Relaxed structures from a DFT study of (CH3)2NNH2 adsorbed on Ru(0001) precovered with 1.9 (MeCp) per nm²

They can include metastable forms and reference structures, such as a clean host or a free molecule. Learned potentials proposed many of the starting structures, and made any amorphous part.

A slab (C20H29N2Ru100), relaxed in rev-vdW-DF2 with the first 50 atoms held:
151
Lattice="13.5531 0 0 -6.7765 11.7373 0 0 0 22.5" pbc="T T F"
Ru 0 1.565 6
Ru 2.711 1.565 6
Ru 5.421 1.565 6
Ru 8.132 1.565 6
Ru 10.842 1.565 6
Ru -1.355 3.912 6
Ru 1.355 3.912 6
Ru 4.066 3.912 6
Ru 6.777 3.912 6
Ru 9.487 3.912 6
Ru -2.711 6.26 6
Ru 0 6.26 6
Ru 2.711 6.26 6
Ru 5.421 6.26 6
Ru 8.132 6.26 6
Ru -4.066 8.607 6
Ru -1.355 8.607 6
Ru 1.355 8.607 6
Ru 4.066 8.607 6
Ru 6.776 8.607 6
Ru -5.421 10.955 6
Ru -2.711 10.955 6
Ru 0 10.955 6
Ru 2.711 10.955 6
Ru 5.421 10.955 6
Ru 1.355 0.782 8.138
Ru 4.066 0.782 8.138
Ru 6.777 0.782 8.138
Ru 9.487 0.782 8.138
Ru 12.198 0.782 8.138
Ru 0 3.13 8.138
Ru 2.711 3.13 8.138
Ru 5.421 3.13 8.138
Ru 8.132 3.13 8.138
Ru 10.843 3.13 8.138
Ru -1.355 5.477 8.138
Ru 1.355 5.477 8.138
Ru 4.066 5.477 8.138
Ru 6.777 5.477 8.138
Ru 9.487 5.477 8.138
Ru -2.711 7.825 8.138
Ru 0 7.825 8.138
Ru 2.711 7.825 8.138
Ru 5.421 7.825 8.138
Ru 8.132 7.825 8.138
Ru -4.066 10.172 8.138
Ru -1.355 10.172 8.138
Ru 1.355 10.172 8.138
Ru 4.066 10.172 8.138
Ru 6.777 10.172 8.138
Ru 10.842 1.563 10.237
Ru 0.006 1.566 10.275
Ru 2.718 1.563 10.264
Ru 5.419 1.569 10.259
Ru 8.135 1.571 10.269
Ru -1.363 3.92 10.283
Ru 1.365 3.913 10.259
Ru 4.059 3.907 10.274
Ru 6.774 3.915 10.284
Ru 9.475 3.911 10.272
Ru -2.718 6.267 10.287
Ru -0.008 6.268 10.275
Ru 2.704 6.254 10.266
Ru 5.423 6.263 10.296
Ru 8.126 6.264 10.263
Ru -4.071 8.611 10.261
Ru -1.36 8.61 10.261
Ru 1.357 8.614 10.259
Ru 4.072 8.601 10.276
Ru 6.769 8.601 10.269
Ru -2.702 10.946 10.274
Ru -5.416 10.956 10.286
Ru 0.005 10.956 10.275
Ru 2.711 10.956 10.3
Ru 5.414 10.95 10.27
Ru 1.373 0.745 12.329
Ru 4.087 0.788 12.321
Ru 6.747 0.816 12.318
Ru 12.225 0.757 12.315
Ru -0.009 3.112 12.333
Ru 5.409 3.127 12.324
Ru -1.391 5.482 12.315
Ru 4.093 5.475 12.313
Ru 6.761 5.488 12.336
Ru 9.464 5.508 12.321
Ru 2.684 7.809 12.302
Ru 8.125 7.81 12.327
Ru -4.103 10.174 12.327
Ru 1.367 10.159 12.332
Ru 6.82 10.203 12.303
Ru 9.475 0.775 12.374
Ru 2.728 3.115 12.449
Ru 10.816 3.134 12.359
Ru 1.394 5.467 12.39
Ru -2.727 7.826 12.442
Ru 0.001 7.814 12.379
Ru 5.414 7.826 12.406
Ru 4.072 10.136 12.377
Ru -1.354 10.202 12.375
Ru 8.1 3.155 12.466
C 10.392 1.634 14.41
C 0.31 4.477 14.414
C -0.307 9.288 14.429
C 9.052 1.076 14.475
C 8.123 2.226 14.537
C 1.689 2.588 14.499
C 0.289 3.024 14.45
C 10.32 3.094 14.467
C 1.686 4.942 14.498
C -1.968 7.628 14.54
C -0.502 7.847 14.483
C -2.611 8.915 14.512
N 4.62 9.796 14.494
C -1.586 9.98 14.509
C 8.882 3.447 14.572
C 2.558 3.736 14.583
H 5.46 10.397 14.557
H 11.284 1.083 14.729
H -0.547 5.084 14.722
H 3.049 7.789 14.677
N 5.067 8.399 14.652
H 0.627 9.768 14.746
H 1.979 1.601 14.871
H -0.503 2.459 14.944
H -3.615 9.096 14.902
H 8.831 0.131 14.978
H 7.126 2.15 14.976
H 11.063 3.667 15.033
H 8.937 5.586 14.981
H -2.413 6.752 15.015
H 0.193 7.206 15.032
H 7.071 8.923 15.036
H 4.086 0.02 15.063
H 4.55 4.472 15.059
H 1.94 5.846 15.056
H 5.85 0.182 15.199
H 4.314 2.743 15.349
C 8.447 4.664 15.345
H 7.36 4.819 15.258
H 4.228 6.6 15.315
C 3.965 7.663 15.287
H 3.976 10.044 15.265
C -1.766 11.222 15.343
C 3.818 3.724 15.409
C 6.268 8.339 15.512
H 6.589 7.29 15.565
H 3.787 8.041 16.316
H 8.705 4.539 16.415
H -1.828 10.966 16.419
H 3.581 3.931 16.472
H 6.044 8.724 16.526

A slab (C20H29N2Ru100), relaxed in rev-vdW-DF2 with the first 50 atoms held:
151
Lattice="13.5531 0 0 -6.7765 11.7373 0 0 0 22.5" pbc="T T F"
Ru 0 1.565 6
Ru 2.711 1.565 6
Ru 5.421 1.565 6
Ru 8.132 1.565 6
Ru 10.842 1.565 6
Ru -1.355 3.912 6
Ru 1.355 3.912 6
Ru 4.066 3.912 6
Ru 6.777 3.912 6
Ru 9.487 3.912 6
Ru -2.711 6.26 6
Ru 0 6.26 6
Ru 2.711 6.26 6
Ru 5.421 6.26 6
Ru 8.132 6.26 6
Ru -4.066 8.607 6
Ru -1.355 8.607 6
Ru 1.355 8.607 6
Ru 4.066 8.607 6
Ru 6.776 8.607 6
Ru -5.421 10.955 6
Ru -2.711 10.955 6
Ru 0 10.955 6
Ru 2.711 10.955 6
Ru 5.421 10.955 6
Ru 1.355 0.782 8.138
Ru 4.066 0.782 8.138
Ru 6.777 0.782 8.138
Ru 9.487 0.782 8.138
Ru 12.198 0.782 8.138
Ru 0 3.13 8.138
Ru 2.711 3.13 8.138
Ru 5.421 3.13 8.138
Ru 8.132 3.13 8.138
Ru 10.843 3.13 8.138
Ru -1.355 5.477 8.138
Ru 1.355 5.477 8.138
Ru 4.066 5.477 8.138
Ru 6.777 5.477 8.138
Ru 9.487 5.477 8.138
Ru -2.711 7.825 8.138
Ru 0 7.825 8.138
Ru 2.711 7.825 8.138
Ru 5.421 7.825 8.138
Ru 8.132 7.825 8.138
Ru -4.066 10.172 8.138
Ru -1.355 10.172 8.138
Ru 1.355 10.172 8.138
Ru 4.066 10.172 8.138
Ru 6.777 10.172 8.138
Ru 10.846 1.56 10.242
Ru -0.003 1.567 10.258
Ru 2.71 1.57 10.274
Ru 5.415 1.569 10.264
Ru 8.138 1.57 10.273
Ru -1.356 3.914 10.297
Ru 1.359 3.905 10.272
Ru 4.063 3.918 10.267
Ru 6.781 3.916 10.29
Ru 9.481 3.908 10.275
Ru -2.709 6.268 10.284
Ru 0 6.266 10.272
Ru 2.707 6.26 10.252
Ru 5.426 6.264 10.291
Ru 8.124 6.261 10.263
Ru -4.072 8.61 10.27
Ru -1.357 8.601 10.262
Ru 1.354 8.607 10.26
Ru 4.067 8.599 10.27
Ru 6.766 8.602 10.274
Ru -0.005 10.949 10.276
Ru -5.422 10.955 10.273
Ru -2.717 10.963 10.262
Ru 2.707 10.952 10.296
Ru 5.42 10.953 10.258
Ru 6.767 0.791 12.317
Ru 12.218 0.76 12.315
Ru -0.003 3.14 12.318
Ru 5.424 3.163 12.313
Ru -1.337 5.46 12.318
Ru 1.373 5.487 12.32
Ru 4.051 5.492 12.318
Ru 6.767 5.496 12.334
Ru 9.46 5.503 12.319
Ru 2.685 7.785 12.303
Ru 8.126 7.815 12.331
Ru 1.361 10.148 12.316
Ru -4.117 10.155 12.316
Ru 6.8 10.191 12.3
Ru 1.342 0.773 12.427
Ru 4.061 0.8 12.367
Ru 9.479 0.775 12.359
Ru 10.839 3.13 12.379
Ru 2.724 3.155 12.444
Ru -2.71 7.801 12.385
Ru 5.414 7.825 12.407
Ru 4.076 10.134 12.375
Ru -1.345 10.184 12.359
Ru 8.107 3.152 12.472
Ru 0.014 7.813 12.471
C 10.445 1.698 14.411
C -2.332 9.285 14.427
C 2.153 0.521 14.496
C 3.533 1.061 14.467
C 9.129 1.072 14.459
C 1.219 1.615 14.522
C 8.147 2.176 14.523
C 10.3 3.146 14.49
C -2.186 7.837 14.494
C -0.038 8.811 14.537
N 4.556 9.767 14.5
C -1.022 9.909 14.474
C 3.393 2.533 14.56
C 1.998 2.867 14.554
C 8.847 3.436 14.579
C -0.731 7.548 14.583
H 5.356 10.409 14.612
H 11.359 1.187 14.73
H 3.092 7.646 14.74
N 5.068 8.39 14.664
H -3.246 9.796 14.74
H 5.432 3.288 14.759
H 0.214 1.548 14.942
H -4.861 11.273 14.898
H 8.952 0.124 14.975
H 7.159 2.034 14.968
H 1.604 3.792 14.978
H 11.023 3.756 15.039
H -0.717 5.423 15.027
H 8.853 5.558 15.039
H -2.905 7.226 15.048
H 0.957 8.951 14.969
H 7.057 9.006 14.99
H -0.843 10.869 14.963
H 4.306 0.578 15.077
C 4.44 3.359 15.248
H 7.276 4.773 15.244
H 3.863 9.967 15.241
H 4.164 4.423 15.255
H 0.847 6.228 15.263
C 4.02 7.608 15.337
C 8.36 4.625 15.366
C -0.241 6.36 15.368
H 4.349 6.563 15.383
C 6.288 8.401 15.497
H 6.658 7.369 15.562
H 4.565 3.011 16.293
H 8.58 4.48 16.442
H -0.481 6.491 16.442
H 3.842 7.998 16.361
H 6.071 8.795 16.509

A slab (C20H29N2Ru100), relaxed in rev-vdW-DF2 with the first 50 atoms held:
151
Lattice="13.5531 0 0 -6.7765 11.7373 0 0 0 22.5" pbc="T T F"
Ru 0 1.565 6
Ru 2.711 1.565 6
Ru 5.421 1.565 6
Ru 8.132 1.565 6
Ru 10.842 1.565 6
Ru -1.355 3.912 6
Ru 1.355 3.912 6
Ru 4.066 3.912 6
Ru 6.777 3.912 6
Ru 9.487 3.912 6
Ru -2.711 6.26 6
Ru 0 6.26 6
Ru 2.711 6.26 6
Ru 5.421 6.26 6
Ru 8.132 6.26 6
Ru -4.066 8.607 6
Ru -1.355 8.607 6
Ru 1.355 8.607 6
Ru 4.066 8.607 6
Ru 6.776 8.607 6
Ru -5.421 10.955 6
Ru -2.711 10.955 6
Ru 0 10.955 6
Ru 2.711 10.955 6
Ru 5.421 10.955 6
Ru 1.355 0.782 8.138
Ru 4.066 0.782 8.138
Ru 6.777 0.782 8.138
Ru 9.487 0.782 8.138
Ru 12.198 0.782 8.138
Ru 0 3.13 8.138
Ru 2.711 3.13 8.138
Ru 5.421 3.13 8.138
Ru 8.132 3.13 8.138
Ru 10.843 3.13 8.138
Ru -1.355 5.477 8.138
Ru 1.355 5.477 8.138
Ru 4.066 5.477 8.138
Ru 6.777 5.477 8.138
Ru 9.487 5.477 8.138
Ru -2.711 7.825 8.138
Ru 0 7.825 8.138
Ru 2.711 7.825 8.138
Ru 5.421 7.825 8.138
Ru 8.132 7.825 8.138
Ru -4.066 10.172 8.138
Ru -1.355 10.172 8.138
Ru 1.355 10.172 8.138
Ru 4.066 10.172 8.138
Ru 6.777 10.172 8.138
Ru 4.067 3.912 10.238
Ru 0.005 1.567 10.275
Ru 2.709 1.566 10.29
Ru 5.417 1.559 10.267
Ru 8.132 1.563 10.295
Ru 10.846 1.557 10.274
Ru -1.358 3.917 10.26
Ru 1.358 3.917 10.268
Ru 6.783 3.914 10.272
Ru 9.492 3.911 10.265
Ru -2.716 6.255 10.277
Ru -0.001 6.261 10.28
Ru 2.698 6.257 10.271
Ru 5.414 6.267 10.282
Ru 8.142 6.261 10.26
Ru -4.071 8.606 10.268
Ru -1.358 8.612 10.291
Ru 1.348 8.613 10.256
Ru 4.06 8.616 10.287
Ru 6.771 8.617 10.274
Ru -5.419 10.958 10.266
Ru -2.705 10.953 10.283
Ru -0.004 10.952 10.279
Ru 2.707 10.959 10.261
Ru 5.419 10.957 10.259
Ru 1.381 0.77 12.332
Ru 4.059 0.775 12.33
Ru 6.794 0.808 12.326
Ru 9.443 0.785 12.332
Ru 5.443 3.094 12.314
Ru 8.148 3.095 12.33
Ru 10.862 3.138 12.322
Ru -0.027 3.164 12.318
Ru -1.365 5.474 12.324
Ru 6.766 5.463 12.341
Ru -2.683 7.821 12.316
Ru -0.011 7.826 12.325
Ru 5.387 7.825 12.315
Ru 2.687 7.857 12.321
Ru -4.064 10.167 12.326
Ru 1.364 10.158 12.323
Ru 12.196 0.815 12.364
Ru 2.709 3.112 12.382
Ru 4.038 5.479 12.355
Ru 8.173 7.815 12.374
Ru -1.348 10.179 12.417
Ru 4.057 10.172 12.439
Ru 6.781 10.162 12.379
Ru 1.324 5.502 12.465
Ru 9.501 5.463 12.453
C 3.596 3.936 14.422
C 7.036 6.758 14.407
C 6.519 11.603 14.42
C 12.034 0.594 14.498
C 2.246 3.412 14.483
C 1.34 4.58 14.539
C 8.494 4.93 14.513
C 7.076 5.31 14.461
C 3.556 5.4 14.466
C 8.394 7.283 14.48
C 4.813 9.99 14.54
C 6.283 10.171 14.488
C 4.206 11.295 14.506
H 4.189 0.729 14.577
C 2.127 5.784 14.572
C 9.311 6.114 14.582
H 0.692 0.321 14.731
H 4.471 3.361 14.742
H 6.157 7.339 14.706
H -3.756 10.25 14.735
N -1.098 10.192 14.658
H -0.161 10.61 14.761
H 8.823 3.961 14.897
H 6.301 4.707 14.936
H -0.99 9.195 14.888
H 3.204 11.505 14.888
H 2.006 2.466 14.974
H 0.343 4.528 14.98
H 4.307 5.956 15.037
H 2.21 7.926 14.965
H 8.609 8.198 15.035
H 4.344 9.131 15.022
H 6.963 9.509 15.026
H 10.972 2.391 15.073
H -2.31 6.983 15.058
H -0.811 2.519 15.18
C 11.891 1.838 15.337
H -2.411 5.235 15.319
C 1.72 7.011 15.344
H 0.633 7.174 15.28
C -2.979 6.175 15.4
C 4.741 0.465 15.527
H 5.738 0.925 15.47
C -3.224 10.123 15.718
N -1.931 10.773 15.707
H -3.104 9.049 15.916
H 4.182 0.886 16.375
H 11.843 1.581 16.413
H 1.999 6.891 16.409
H -3.222 6.346 16.467
H -3.835 10.57 16.515

A slab (C20H29N2Ru100), relaxed in rev-vdW-DF2 with the first 50 atoms held:
151
Lattice="13.5531 0 0 -6.7765 11.7373 0 0 0 22.5" pbc="T T F"
Ru 0 1.565 6
Ru 2.711 1.565 6
Ru 5.421 1.565 6
Ru 8.132 1.565 6
Ru 10.842 1.565 6
Ru -1.355 3.912 6
Ru 1.355 3.912 6
Ru 4.066 3.912 6
Ru 6.777 3.912 6
Ru 9.487 3.912 6
Ru -2.711 6.26 6
Ru 0 6.26 6
Ru 2.711 6.26 6
Ru 5.421 6.26 6
Ru 8.132 6.26 6
Ru -4.066 8.607 6
Ru -1.355 8.607 6
Ru 1.355 8.607 6
Ru 4.066 8.607 6
Ru 6.776 8.607 6
Ru -5.421 10.955 6
Ru -2.711 10.955 6
Ru 0 10.955 6
Ru 2.711 10.955 6
Ru 5.421 10.955 6
Ru 1.355 0.782 8.138
Ru 4.066 0.782 8.138
Ru 6.777 0.782 8.138
Ru 9.487 0.782 8.138
Ru 12.198 0.782 8.138
Ru 0 3.13 8.138
Ru 2.711 3.13 8.138
Ru 5.421 3.13 8.138
Ru 8.132 3.13 8.138
Ru 10.843 3.13 8.138
Ru -1.355 5.477 8.138
Ru 1.355 5.477 8.138
Ru 4.066 5.477 8.138
Ru 6.777 5.477 8.138
Ru 9.487 5.477 8.138
Ru -2.711 7.825 8.138
Ru 0 7.825 8.138
Ru 2.711 7.825 8.138
Ru 5.421 7.825 8.138
Ru 8.132 7.825 8.138
Ru -4.066 10.172 8.138
Ru -1.355 10.172 8.138
Ru 1.355 10.172 8.138
Ru 4.066 10.172 8.138
Ru 6.777 10.172 8.138
Ru 10.842 1.565 10.25
Ru 2.705 6.259 10.249
Ru 0.007 1.562 10.281
Ru 2.704 1.568 10.264
Ru 5.415 1.566 10.268
Ru 8.137 1.569 10.277
Ru -1.358 3.917 10.286
Ru 1.355 3.912 10.269
Ru 4.066 3.917 10.262
Ru 6.774 3.915 10.294
Ru 9.478 3.907 10.269
Ru -2.714 6.261 10.268
Ru -0.004 6.268 10.269
Ru 5.423 6.263 10.289
Ru 8.124 6.263 10.26
Ru -4.072 8.607 10.275
Ru -1.358 8.599 10.268
Ru 1.356 8.611 10.264
Ru 4.069 8.601 10.271
Ru 6.767 8.602 10.274
Ru -2.71 10.947 10.262
Ru -5.421 10.956 10.271
Ru -0.003 10.95 10.27
Ru 2.714 10.953 10.302
Ru 5.414 10.951 10.262
Ru 6.773 0.791 12.316
Ru 12.216 0.772 12.317
Ru -0.02 3.156 12.318
Ru 5.409 3.166 12.314
Ru -1.354 5.462 12.315
Ru 1.367 5.486 12.316
Ru 4.054 5.484 12.317
Ru 6.761 5.496 12.336
Ru 9.462 5.503 12.313
Ru 2.691 7.784 12.303
Ru 8.121 7.816 12.329
Ru -4.106 10.143 12.316
Ru 1.365 10.142 12.32
Ru -1.348 10.165 12.347
Ru 6.806 10.195 12.303
Ru 1.334 0.799 12.393
Ru 4.067 0.788 12.377
Ru 9.478 0.76 12.398
Ru 10.831 3.127 12.373
Ru 2.706 3.156 12.43
Ru -2.726 7.82 12.439
Ru 5.416 7.822 12.404
Ru 4.079 10.13 12.384
Ru 8.094 3.147 12.453
Ru 0.019 7.807 12.451
C 2.919 0.45 14.44
C 8.853 1.01 14.476
C 1.664 1.214 14.504
C 4.054 1.345 14.486
C 10.228 1.464 14.452
C 8.002 2.224 14.508
C 2.08 2.641 14.518
C 3.515 2.719 14.52
C 10.263 2.933 14.479
C -2.023 7.436 14.545
C -2.502 8.79 14.496
C -0.153 8.849 14.501
C -1.348 9.713 14.453
N 4.572 9.742 14.507
C 8.855 3.388 14.557
C -0.54 7.46 14.58
H 5.375 10.375 14.641
H 3.083 7.673 14.724
N 5.075 8.359 14.654
H 11.066 0.868 14.818
H -3.812 11.157 14.796
H 8.538 0.073 14.942
H 1.439 3.414 14.946
H 4.08 3.564 14.916
H 9.018 5.527 14.939
H -3.481 9.078 14.883
H 0.806 9.213 14.883
H 5 1.081 14.963
H 7.006 2.226 14.959
H -2.58 6.619 15.006
H 7.071 8.94 14.994
H -1.366 10.642 15.032
H 11.033 3.45 15.064
H -0.157 5.406 15.134
H 7.409 4.843 15.232
H 1.28 6.441 15.195
H 3.876 9.935 15.246
H -0.343 1.343 15.305
C 8.487 4.634 15.317
H 4.308 6.519 15.303
C 4.014 7.576 15.309
H -6.406 11.442 15.349
C 0.197 6.42 15.385
C 0.588 0.778 15.471
C 6.29 8.344 15.493
H 6.642 7.305 15.551
H 3.857 7.931 16.349
H 8.746 4.512 16.387
H 0.911 0.945 16.518
H 0.026 6.584 16.467
H 6.074 8.734 16.506
